crystal & symmetry & system & theory & remark & result \\
\hline
aqueous cleavage of the Ge-Ge bond of Ge(GeH3)(OH)2-GeH3 (a cluster model of germanium) by HF with HCl & - & associative mechanism, not the lowest pathway located, 3 additional explicit waters, preformed etchant complex at 1 mol/L & LC-ωPBE-D3(BJ)/SMD//B3LYP-D4 & this method missed its lab check; ωB97M-V's barriers for Ge and SiGe are far above those from measured etch rates & Gibbs free energy barrier at 25 °C (largest rise from the reactants or any preceding minimum) 160.3 kJ mol⁻¹ \\
the gas-phase dissociative electron attachment e⁻ + SnO(OH)2 → Sn(OH)2 + O⁻ & - & - & PBE0-D3(BJ)//ωB97X-D3(BJ) & not checked against measurements & 0 K thermochemical threshold energy 0.94 eV \\
diamond cubic elemental silicon & - & substitutional Bi adjacent to an interstitial F atom, charge 0, atom: Si with 1 F at 1.73 Å, 3 Si at 2.36 Å and 1 Bi at 2.75 Å, 1.7 Å from the defect & r2SCAN ΔSCF & such values missed their lab check; one k-point can split like atoms by about 0.3 eV; the frozen core may make Si's shifts 10 to 20% too large & ΔBE(Si 2p) vs. defect-free bulk 0.61 eV; initial-state contribution to the Si 2p core-level shift relative to the perfect crystal 0.53 eV; ΔE_B(Si 2p) due to final-state effects (vs. the pristine host) 0.08 eV \\
adsorbate layer of PF₃ on CoSi₂(111) with Si termination & - & periodic surface cell of 1.12 square nanometres & rev-vdW-DF2 & - & surface work function at 0.9 adsorbates/nm² 5.24 eV; average Bader charge per adsorbate at a coverage of 0.9 nm⁻² -0.12 e; surface work function at 1.8 adsorbates/nm² 5.28 eV; average Bader charge per adsorbate at a coverage of 1.8 nm⁻² -0.11 e; surface work function at 2.7 adsorbates/nm² 5.29 eV; average Bader charge per adsorbate at a coverage of 2.7 nm⁻² -0.10 e \\
adsorbate-free Ru(0001) & - & C atom (in CH3O2S; bonded to 3 H and S) of reacted MeSO3H (split into CH3O2S (on Ru) and OH (on Ru)), surface coverage 0.99 nm⁻² & r2SCAN ΔSCF on r2SCAN+rVV10 geometries & not checked against measurements; other products may be lower & core-level C 1s binding-energy shift (relative to C bonded to 3 H and S in gaseous MeSO3H, after adding the adsorbate-free surface's work function) -1.90 eV; initial-state part of the C 1s shift (relative to C bonded to 3 H and S in gaseous MeSO3H, after adding the adsorbate-free surface's work function) 0.52 eV; final-state (screening) part of the C 1s shift (relative to C bonded to 3 H and S in gaseous MeSO3H, after adding the adsorbate-free surface's work function) -2.42 eV \\
the gas-phase dissociative ionization e⁻ + NMe3 → CH2NMe2⁺ + H + 2 e⁻ & - & parent molecule: trimethylamine & PBE0-D3(BJ)//ωB97X-D3(BJ) & - & 0 K thermochemical threshold energy 9.35 eV \\
solid Zr(C6H10NO2)2(OtBu)2 (C6H10NO2 has SMILES CC([O-])=CC(=O)N(C)C) & - & molecular solid, C2/c, 2 f.u. per primitive cell, assumed isostructural with the titanium analogue & rev-vdW-DF2 & - & mean distance between bonded zirconium and oxygen atoms 2.099 angstrom; intermolecular d_min(H···H) 2.27 angstrom; nearest O–C distance between neighboring molecules 3.20 angstrom; nearest C–H distance between neighboring molecules 2.95 angstrom; nearest Zr–C distance between neighboring molecules 4.04 angstrom \\
Pt lattice-matched in-plane to an Pd(111) substrate & - & - & rev-vdW-DF2 & the same calculation in r2SCAN+rVV10 missed its lab check on wetting; the program warned about an electronic state & mean adatom binding energy in the first ML, gas-phase atom reference (positive = bound) 5.92 eV \\
the reaction SiH3CH2CHCH2* → SiH2CH2CHCH2* + H* on Co/Si-terminated CoSi(100) & - & - & harmonic transition-state theory on optB88-vdW//rev-vdW-DF2 & the same calculation in rev-vdW-DF2 missed its lab check on barriers; the barrier may be too low, as DFT didn't follow the whole path; it probably has a faster way to split & log10 of the forward rate coefficient in s⁻¹ at 200 °C 10.1; log10 of the forward rate coefficient in s⁻¹ at 300 °C 10.5; log10 of the forward rate coefficient in s⁻¹ at 400 °C 10.9; log10(k_rev/s⁻¹) at 300 °C, per site at unit coverages 7.8; base-10 logarithm of the reactive sticking coefficient at 300 °C 0.0 \\
hydroxylated monoclinic HfO2(-111), with 2.3 terminal OH and 2.3 bridging OH per nm² & - & reaction O-H* + O-Hf(NMe2)3* → (O)2Hf(NMe2)2* + HNMe2 (later ligand exchange; following O-H* + Hf(NMe2)4 → O-Hf(NMe2)3* + HNMe2; the grafted Hf is bonded to two O of the surface), 1.31 nm² cell & ωB97M-V//r2SCAN+rVV10 & not checked against measurements & energy change of reaction, final state = separated products 1.97 eV; reaction energy to the separated products at the best site found 1.21 eV; reaction energy to the adsorbed products, before desorption 0.71 eV; E_des of the gaseous product 1.26 eV \\
corundum (aluminum(III) oxide) & - & Fe substituting for Al, q = +2, 3 unpaired spins & GGA-PBEsol & - & iron–oxygen distance for the 3 closest oxygen neighbors 1.81 angstrom; stretching force constant between iron and each of its 3 nearest oxygen atoms 10.6 eV/Å²; Fe–O distance (4th to 6th nearest O atoms) 1.92 angstrom; k_stretch(Fe–O) for the 4th–6th nearest O 5.5 eV/Å² \\
monoclinic zirconium(IV) oxide & - & Rh substituting for Zr, total magnetic moment 1 μB for q = 0 and 0 μB for q = -1 & HISS & such values missed their lab check & spectral width of the emission at T = 0 K (e⁻ capture, initial q = 0) 0.58 eV \\
monoclinic indium gallium zinc oxide & P2/m, monoclinic & N substituting for O, Ga and Zn ordered in rows, charge -1, Cs symmetry, local vibrational mode: the highest of 2 & r2SCAN meta-GGA & its lab check passed, but had no case like this & isotopic shift in harmonic frequency on replacing the defect's ¹⁴N with ¹⁵N -20.0 cm-1 \\
polar orthorhombic (Pca21) Hf0.5Zr0.5O2 with Ca on 6.25% of the cation sites and compensating vacancies on 3.12% of the O sites & - & (001) film at -2% biaxial strain, one quasi-random Hf15Zr15Ca2O62 cell, single domain, axis 1 the long one and 3 along the polarization as counted from fluorite & DFT-LDA & not checked against measurements & elastic constant C44 81 GPa; elastic constant C55 79 GPa; elastic constant C66 116 GPa \\
alpha-quartz SiO2 & P3221 & C on O's site next to interstitial H, charge 0, C1 symmetry, local vibrational mode: the 2nd highest of 2, a bend or wag of H across its bond to C, in a phonon gap & PBEsol at r2SCAN's lattice & its lab check passed, but had no case like this & harmonic frequency 888 cm-1 \\
S substituting for Si at the tetragonal MoSi₂(110)/N-terminated TiN(111) coincidence interface & - & 0.71 nm² of interface per solute atom, surface cell ratio 4:9, relative rotation 0.1°, residual TiN strain 0.9% / 0.6% & RPBE & not checked against measurements; an idealized interface, with no sites tried inside the TiN & E_seg,min (from a substitutional site in bulk MoSi₂, negative if bound) -1.65 eV \\
water-solvated SiH₃-F & - & prior to attack on the bond marked by the dash & ωB97M-V/SMD//B3LYP-D4 & - & Wiberg bond index of the Si–F bond to the leaving group 0.61; intrinsic atomic orbital (IAO) charge on the Si center 1.12 e; IAO charge q(F) of the leaving atom -0.60 e; orbital energy of the HOMO -11.943 eV; orbital energy of the possibly diffuse LUMO 1.063 eV \\
clean molybdenum (110) surface & - & reaction PhSH → S* + C6H5* + H* (in which further bonds part too; PhSH = benzenethiol), 1.12 nm² periodic slab model & r2SCAN+rVV10 & not checked against measurements; other bonds change too & reaction energy from the separated reactants to the adsorbed products -6.56 eV \\
Se + Rh system (two neutral atoms in free space) & - & lowest electronic state found, relative to the separated-atom limit & scalar-relativistic PBE0 & not checked against measurements & E_int at R = 0.7 Å 715.4 eV; E_int at R = 0.8 Å 441.1 eV; E_int at R = 0.9 Å 276.5 eV; E_int at R = 1 Å 171.9 eV; E_int at R = 1.1 Å 105.1 eV; E_int at R = 1.2 Å 63.98 eV \\
the gas-phase reaction SbPh3 → SbPh2 + Ph & - & - & a collision-limit estimate on ωB97M(2)//PBE0-D3(BJ) & not checked against measurements & upper bound on log10(k∞/s⁻¹) at 200 °C -12.9; upper bound on log10(k∞/s⁻¹) at 300 °C -7.0; upper bound on log10(k∞/s⁻¹) at 400 °C -3.0 \\
the reaction AlH* → Al* + H* on Cu(111) & - & - & harmonic transition-state theory on rev-vdW-DF2 & this method missed its lab check on barriers & log10 of the forward rate coefficient in s⁻¹ at 200 °C 7.4; log10 of the forward rate coefficient in s⁻¹ at 300 °C 8.4; log10 of the forward rate coefficient in s⁻¹ at 400 °C 9.1; log10(k_rev/s⁻¹) at 300 °C, per site at unit coverages 10.7 \\
cubic IrAl & Pm3̄m, cubic & freestanding [111]-oriented nanowire, 0.57 nm in diameter,, 10 atoms per unit cell, composition Al₅Ir₅, T = 300 K, transport along the wire axis & RPBE on rescaled r2SCAN geometries & not checked against measurements & ballistic conductance for a Fermi level shift of -0.2 eV 0.557 G₀; ballistic conductance for a Fermi level shift of -0.1 eV 1.49 G₀; ballistic conductance for a Fermi level shift of +0.1 eV 2.67 G₀; ballistic conductance for a Fermi level shift of +0.2 eV 2.93 G₀ \\
reaction RhCl(PF₃)₂* + H* → Rh(PF₃)₂* + HCl* on the Rh(111) surface & - & - & optB88-vdW//rev-vdW-DF2 & the same calculation in rev-vdW-DF2 missed its lab check; probably too high; only an estimate, as no saddle converged; the top lies below the separated reactants or products & E_a relative to separately adsorbed reactants 1.38 eV \\
interstitial H in amorphous In-Ga-Zn-O with an In:Ga:Zn atomic ratio of 3:2:1 & - & H bound to Ga/In at 1.59/2.26 Å, q = -1, no O closer to H than the one at 2.35 Å & r2SCAN meta-GGA & a learned potential made the glass; this method's wavenumbers just missed their lab check & harmonic ν_max of H 1802 cm-1; Bader charge of H -0.45 e \\